Computed values

Calculations on MgZn3S2Se2 (P3m1) with HISS yield a calculated widest gap near the Fermi level of 2.968 eV and a calculated gap between filled and empty levels of 2.968 eV.
Calculations on Mn-site Cr (Cr_Mn) in Sr2MnS2F2 (No. 115) (1 in every 4 substituted) with r2SCANh (remark: doubtful) yield a calculated widest gap near the Fermi level of 1.555 eV.